Calculated properties

- hydroxylated anatase TiO₂(001) surface with a terminal OH density of 4.7 nm⁻², reaction OH* + N2H4 → NHNH2* + H2O (surface group's replacement), periodic surface cell, 1.28 nm²: RPBE//r2SCAN+rVV10 (remark: not checked against measurements; a barrierless path may exist) activation barrier (from the adsorbed state) 0.73 eV, transition-state energy (relative to the separated reactants) 0.96 eV, reverse barrier (from the adsorbed products) 0.01 eV, overall barrier (largest rise from any state to a later one, desorption included) 0.96 eV
- cubic GaSb, Ga–H defect pair (Ga_Sb–Hᵢ), charge -1, Cs but nearly C3v symmetry, local vibrational mode: the 5th highest of 5: r2SCAN share of the mode's kinetic energy (on a Ga 1.70 Å from the defect's H) 0.35, share of the mode's kinetic energy (on a nearby Ga, the higher in share of 2 such) 0.24, share of the mode's kinetic energy (on the defect's H) 0.21, share of the mode's kinetic energy (on a nearby Ga, the lower in share of 2 such) 0.12, angle of the motion from a ⟨110⟩ direction (for the defect's H) 10 degrees
- sphalerite (ZnS), diffusion of the Si_Zn-V_Zn complex, path: the lowest for long-range travel, charge 0: HSE06 (remark: not checked against measurements) migration barrier 2.37 eV, migration volume (positive if pressure raises the barrier) -9.1 Å³, slope of the migration barrier with tensile biaxial strain in the (001) plane (minimum over orientations) -52 meV/%, slope of the migration barrier with tensile biaxial strain in the (001) plane (maximum over orientations) 158 meV/%, slope of the migration barrier with tensile strain under uniaxial stress along [110] (minimum over orientations) -30 meV/%, slope of the migration barrier with tensile strain under uniaxial stress along [110] (maximum over orientations) 81 meV/%
- N₂H₄* → 2 NH₂* step on the Rh(111) surface at an EtCp precoverage of 1.9 per nm², cell cross-section 1.57 nm^2: rev-vdW-DF2 N-N distance in the transition state (breaking bond) 1.93 Å, magnitude of the transition state's imaginary frequency (rigid slab) 303 cm-1, net Bader charge on the adsorbate in the transition state -0.08 e, zero-point correction to the forward barrier -0.09 eV
- a-InGaZnO (In:Ga:Zn = 3:2:1), O atom (bonded to 3 In and 1 Ga; 2.57 Å from the defect) at an O vacancy with one H 6.8 Å away (charge +1; as H on metal; the missing O was bonded to 2 In, 1 Ga and 1 Zn; the metals nearest to the vacant site are Zn at 1.9 Å, In at 1.9 Å, Ga at 2.3 Å, In at 2.5 Å and In at 3.4 Å): HSE06 on r2SCAN geometries (remark: such values missed their lab check; a learned potential made the glass; includes a lasting rearrangement of the glass) quadrupole coupling C_Q of ¹⁷O -3.54 MHz
- 3C-SiC (F4̄3m, No. 216), C-site As (As_C), in the q = +1 charge state: HSE06 (partly with r2SCAN force constants) + T-matrix (remark: not checked against measurements; the defect's scattering is probably a little low; a charged defect's resonance can depend on the cell's size) lowest resonant phonon-scattering frequency (sharp or broad, from the scattering phase shifts) 5.5 THz
- surface reaction cyclo[CH₂CH₂CH₂CH₂CH₂](ads) → cyclo[CH₂CH₂CH₂CH₂CH](ads) + H(ads) on Pt(111): RPBE//rev-vdW-DF2 (remark: not checked against measurements) reaction energy (each species adsorbed separately) 0.21 eV
- amorphous indium-zinc oxide (5:1 In:Zn), In atom (bonded to 5 O; to 6 O without the defect; 3.69 Å from the defect) at interstitial H (charge -1; as H on metal; nearest metals In at 1.7 Å, In at 1.8 Å, In at 2.7 Å, Zn at 3.4 Å and Zn at 3.6 Å): LAK on r2SCAN geometries (remark: such values missed their lab check, which had only other elements; a learned potential made the glass; usually not the lowest form at this charge) quadrupole coupling C_Q of ¹¹⁵In 301 MHz
- amorphous indium-gallium oxide (1:2 In:Ga), O atom (neighbours Ga at 1.78 Å (which has 4 O), In at 2.11 Å (5 O), In at 2.15 Å (6 O); 2.78 Å from the defect) at an O vacancy holding one H (charge +1; as H on metal; the missing O was bonded to 3 Ga; nearest metals Ga at 1.6 Å, Ga at 2.8 Å, Ga at 2.9 Å, In at 3.1 Å and Ga at 3.5 Å): HSE06 on r2SCAN geometries (remark: such values missed their lab check; a learned potential made the glass) quadrupole coupling C_Q of ¹⁷O 5.01 MHz, field-gradient asymmetry η 0.74
- low-cristobalite SiO₂ (101) facet terminated by single silanols at 4.9/nm², C atom (bonded to 2 H, O and C; one of 4 alike) of intact adsorbed Zr(OEt)4, areal coverage of 0.61 per square nanometer: PBEsol ΔSCF on r2SCAN+rVV10 geometries (remark: not checked against measurements) core-level C 1s binding-energy shift (relative to C bonded to 2 H, O and C in gaseous Zr(OEt)4) -0.02 eV
- a-InGaZnO (In:Ga:Zn = 1:2:1), Zn atom (bonded to 3 O; to 4 O without the defect; 1.81 Å from the defect) at an O vacancy (charge 0; the missing O was bonded to 2 Ga and 2 Zn; nearest metals Ga at 1.3 Å, Zn at 1.8 Å, Zn at 2.0 Å, Ga at 2.4 Å and Ga at 3.2 Å): r2SCAN (remark: such values missed their lab check; a learned potential made the glass; includes a lasting rearrangement of the glass) quadrupole coupling C_Q of ⁶⁷Zn 29.2 MHz, field-gradient asymmetry η 0.24
- surface reaction Si₂H₆* → SiH₃SiH₂* + H* over NiSi(111) (Ni/Si termination) at an iPr-amd coverage of 1.3 per nm², 1.54 nm² cell, iPr-amd: N,N'-diisopropylacetamidinate: r2SCAN+rVV10//rev-vdW-DF2 (remark: the same calculation in rev-vdW-DF2 missed its lab check on clean surfaces' barriers; the layer rearranges into a higher form than its reference, and a lower one may exist; the barrier may be far too high, as the top wasn't joined to the reactant; any barrier to entering the layer is left out; no saddle, as the path falls straight to the products) energy of the proposed path's top relative to the gas-phase reactant -0.44 eV
- β-Si3N4(0001) with 6.0 NH2 and 6.0 NH per nm², reaction N-SiBr3* + NH3 → N-SiBr2(NH2)* + HBr (co-reactant's ligand exchange; following N-H* + SiBr4 → N-SiBr3* + HBr; the grafted Si is bonded to one NH of the surface), 1.50 nm² cell: r2SCAN+rVV10 length of the new Si-N bond in the product 1.69 Å
- uncovered (111) face of copper, Sb atom (in H2Sb; bonded to 2 H, and to 3 Cu of the surface) of reacted SbH3 (split into H2Sb (on Cu) and H (on Cu)), areal coverage of 1.14 per square nanometer: r2SCAN on r2SCAN+rVV10 geometries (remark: other products may be lower) Bader charge of Sb (ground state) 0.54 e, Bader charge of Sb (with the core hole, counting its charge) 0.34 e, adsorbate's gain of Bader electrons with the core hole (which overstates the charge transfer) 0.98
- neutral In–As bond hydrolysis in In(OH)₂(H₂O)–AsH₂ (InAs cluster model) in water, hydrolysis in pure water, 4 additional explicit water molecules: ωB97M-V/C-PCM//B3LYP-D4 (remark: this method missed its lab check; the metal has fewer neighbors than in many solids, so may react far more easily than its film; the metal may hold too few waters; ωB97M-V's barriers on metals are below measured ones) Gibbs energy barrier at 25 °C (largest rise from the reactants or any minimum reached first) 119.4 kJ/mol, log10 of the Eyring rate per bond in s⁻¹ (25 °C, in pure water) -8.1
- amorphous Ga-Zn oxide (Ga:Zn = 1:5), H atom (neighbours Ga at 1.59 Å (which has 3 O), Zn at 1.96 Å (4 O); nearest O at 2.42 and 2.55 Å) at an O vacancy holding one H (charge -1; as H on metal; the missing O was bonded to 1 Ga and 3 Zn; nearest metals Ga at 1.7 Å, Zn at 1.8 Å, Zn at 2.3 Å, Zn at 2.6 Å and Zn at 3.1 Å): LAK on r2SCAN geometries (remark: such values missed their lab check, which had only other elements; a learned potential made the glass; it may ionize in a larger cell; metals trap two of the electrons, and in HSE06 such forms are almost never as stable as charge +1) quadrupole coupling C_Q of ²H 0.078 MHz, field-gradient asymmetry η 0.10